{"formula": "Os4Si3Ge", "sg": "R3", "xc": "TM", "formation energy [eV/atom]": -0.35}
{"formula": "BaCaCdPAs", "sg": "Cmc2₁, no. 36", "xc": "DFT (PBEsol)", "volume [Å³/atom]": 26.7}
{"formula": "Ta2W2VC5", "sg": "I4/mmm", "case": "(110) surface, 4.4 Å film", "xc": "DFT (r2SCAN)", "surface energy [J/m2]": 1.49}
{"formula": "CaZnAsH", "sg": "R-3m, no. 166", "case": "neutral As on the Zn site, cell size N_atoms = 56", "xc": "r2SCAN+D3(BJ)", "net spin moment of the cell [μB]": 1, "largest spin moment on one atom [μB]": 0.141}
{"formula": "gupeiite (triiron silicide)", "case": "substitutional Be on the Si site, 1 out of 8", "xc": "DFT (r2SCAN)", "density of states within about 0.4 eV of the Fermi level [states/eV per atom]": 0.748, "spin polarisation near the Fermi level [%]": -44.04, "largest spin moment on one atom [μB]": 2.656}
{"formula": "Sc3AsS2", "sg": "P-3m1", "case": "P substituting for As, 1 in 4", "xc": "DFT (r2SCAN)", "lattice constant a [Å]": 3.743, "lattice constant c [Å]": 9.146, "mean distance from the doped site to its 6 nearest neighbours [Å]": 2.614, "change in volume per atom [%]": -0.690}
{"formula": "Fe-Pt-Pd-Ni compound FePtPdNi", "sg": "I-4m2, no. 119", "xc": "PBEsol+DMFT", "largest lasting moment of a d shell in the paramagnet [μB]": 2.786, "largest instantaneous moment of a d shell [μB]": 2.949}
{"formula": "AgNCO", "sg": "P21/m", "case": "Cl substituting for O, 1 in 8", "xc": "optB88-vdW", "remark": "doubtful: it includes the strain energy of another functional's geometry", "substitution energy [eV]": 0.40}
{"formula": "Ba2Cu6P3", "sg": "P-62m", "case": "(10-10) surface, 20.0 Å film", "xc": "BEEF-vdW", "remark": "doubtful: the cells may differ in a second way, such as a distortion that only some of them made, so their differences needn't come from the stated change", "work function [eV]": 2.90}
{"formula": "calcium molybdate", "sg": "I4₁/amd, no. 141", "case": "neutral vacancy on the Mo sublattice, cell size N_atoms = 48", "xc": "DFT (r2SCAN)", "mean outward shift of the defect site's first shell of neighbours [Å]": -0.480, "largest shift of a host atom [Å]": 0.486}
{"formula": "strontium cobalt rhenium oxide (Sr₂CoReO₆)", "sg": "P2₁/c, no. 14", "case": "(010) slab, thickness t = 5.5 Å", "xc": "hybrid DFT (HSE06)", "remark": "not the ground state; doubtful", "electron affinity [eV]": 2.95}
{"formula": "Mg2LaPd", "sg": "Cmcm", "case": "Al substituting for Mg, 1 in 12", "xc": "hybrid DFT (HSE06)", "density of states within about 0.4 eV of the Fermi level [states/eV per atom]": 0.442}